Simulation summary

Within CAM-B3LYP, ScSiTe3 (space group R-3) is found to have a calculated minimum vertical band gap of 4.394 eV.

Within DFT-LDA, Heusler LuNi2Sn (space group Fm-3m) is found to have an electronic DOS in a window of about ±0.2 eV centered on the Fermi energy of 0.629 states/eV per atom, a mean Fermi speed of 3.987 10⁵ m/s, a Voigt–Reuss–Hill shear modulus of 51.11 GPa, a VRH-averaged elastic modulus E of 137.5 GPa, a stiffness matrix element C11 of 203.9 GPa and a stiffness matrix element C12 of 120.1 GPa.

B1 Ca1 N1 Pd1 (space group P4/nmm) ((110) biaxial strain, ε = +1%) was studied in GGA-PBEsol (remark: doubtful), where its E_strain equals 2.392 meV atom⁻¹.

Within MS-PBEl, Cu3 Nb2 (space group P4/nmm) (remark: doubtful: it includes the strain energy of another functional's geometry) is found to have a ΔE_f of 0.05 eV per atom.

O3 Ti1 V1 (space group R3c) was studied in vdW-DF2, where its maximum site-projected spin moment equals 1.898 Bohr magnetons.

Al3B3N3P2As (space group P1) was studied in GGA-PBEsol, where its ΔE_f equals -0.46 eV per atom.

WMo2Se2Te4 (space group P3m1) was studied in vdW-DF-cx, where its calculated minimum vertical band gap equals 0.562 eV.

InGaB4As6 (space group Cm) (-3% uniaxial strain along [001], other dimensions held) was studied in GGA-PBEsol, where its E_strain equals 10.89 meV atom⁻¹ and its uniaxial stress (tension positive) equals -6.917 GPa.